First-principles data

[rVV10] monoclinic NaNCO (Cm): computed band gap = 4.2 eV
[PET-OMat-S (machine-learned potential)] Rb3NiH6 (Fm-3m): polycrystalline longitudinal elastic wave velocity vl = 3.303 km/s, shear sound speed (polycrystalline) = 1.982 km/s, Debye temperature from elastic constants = 256.4 K
[DFT-r2SCAN] TaCoGa2 (Cmcm): D_calc = 11.24 g/cc, mean nearest-neighbor separation = 2.411 Å, lattice parameter a = 3.908 Å, b lattice parameter = 9.206 Å, Ta-site bond length averaged over the 13 nearest neighbours = 2.861 Å
[r2SCAN+D3(BJ)] triclinic C5H13N3O3 (P-1) (remark: doubtful): electron effective mass m* = 6.71 m_0